{"formula": "CaCl₃Tl", "sg": "Cmcm", "xc": "r²SCAN+rVV10", "formation energy from the elements [eV per atom]": -2.19}